First-principles data

crystal, space group, system, theory, remark, result
(001) WIr2Al8 surface, Immm, thickness t = 16.5 Å, DFT-PBEsol, -, D(E) averaged from about 0.2 eV below to about 0.2 eV above E_F 0.371 states/eV per atom
GdSnO, P4/nmm, "neutral Gd vacancy, 24-atom cell", DFT-HSE06, doubtful, D(E) averaged from about 0.4 eV below to about 0.4 eV above E_F 0.259 states/eV per atom
Ca6Au5Cu, C2/m, -, DFT-PBEsol, -, D(E) averaged from about 0.4 eV below to about 0.4 eV above E_F 0.633 states/eV per atom
HfOsAs, P-62m, -, DFT-PBEsol, -, D(E) averaged from about 0.2 eV below to about 0.2 eV above E_F 0.561 states/eV per atom
TaRu5Al4, P-1, "neutral Al-on-Ru antisite (next to 6 Al, 6 Ru and 2 Ta), 30-atom cell", DFT-r2SCAN, -, average outward relaxation of the first-neighbor shell around the defect 0.020 Å; largest displacement of a host atom 0.132 Å
(100) ordered GaP0.4As0.4Sb0.2 surface, C2, thickness t = 4.5 Å, DFT-PBEsol, -, average nearest-neighbor distance 2.485 Å; geometric slab thickness excluding atomic radii 3.736 Å; minimum nearest-neighbour distance 2.335 Å
(11-20) HgAsP surface, R3m, thickness t = 3.5 Å, DFT-HSE06, -, D(E) averaged from about 0.2 eV below to about 0.2 eV above E_F 0.363 states/eV per atom
(100) Rh3GeBi2 surface, Cmc21, thickness t = 17.4 Å, rev-vdW-DF2, doubtful: it includes the strain energy of another functional's geometry, surface energy γ 0.8 J m⁻²
(11-20) ordered Cd0.8Hg0.2Se surface, R3m, thickness t = 8.6 Å, DFT-HSE06, -, ionization energy 6.2 eV
(010) La6CO5 surface, C2/m, thickness t = 10.9 Å, DFT-HSE06, -, work function 2.7 eV
ZnTiO3, P-1, "(110) surface, 11.7 Å film", DFT-HSE06, -, average nearest-neighbor distance 1.813 Å; geometric slab thickness excluding atomic radii 10.95 Å; minimum nearest-neighbour distance 1.713 Å
iron monoaluminide (FeAl), Pm-3m, "Cr(Fe), 1 in every 16 substituted", r2SCAN+rVV10, doubtful, D(E) averaged from about 0.4 eV below to about 0.4 eV above E_F 0.618 states/eV per atom; spin polarisation in the vicinity of the Fermi level -47.15 %; total spin magnetic moment of the cell 26.6 μB; largest local spin magnetic moment μ_spin 3.141 μB